Cu2NiWS6 (space group P21) by r²SCAN+rVV10 (remark: the magnetic order is undecided) -> largest local moment 0.65 μ_B, saturation magnetization 0.00 T, absolute value of the spin polarization at E_F 0.00 %, E(lowest non-FM order) − E(FM) -2 meV per magnetic atom
TiCr2Ir3 (space group P4/mmm) by r2SCAN meta-GGA -> total magnetic moment per atom 0.00 Bohr magnetons per atom
Ni2NbO5 (space group P2/c) by r²SCAN+U -> total magnetic moment per atom 0.00 Bohr magnetons per atom
TmPtScO5 (space group Cm) by r2SCAN meta-GGA -> cell volume per atom 11.9 Å³/atom
CoAg6Sn (space group Pmmn) by r2SCAN meta-GGA -> ρ 9.97 g/cm^3, signed distance to the hull of all other phases (positive above) 45 meV/atom, cohesive energy 3.11 eV/atom, total DOS at the Fermi energy 0.34 per eV per atom
Gd2MoO5 (space group C2/m) by r2SCAN meta-GGA (remark: the magnetic order is undecided) -> total magnetic moment per atom 0.00 Bohr magnetons per atom
Sr6LaCuAl4Os4O24 (space group P1) by r²SCAN+U -> E(lowest non-FM order) − E(FM) -80 meV per magnetic atom
ZrTiVMn3 (space group P6_3mc) by r2SCAN meta-GGA -> rigidity modulus 66 GPa, modulus of elasticity in tension 149 GPa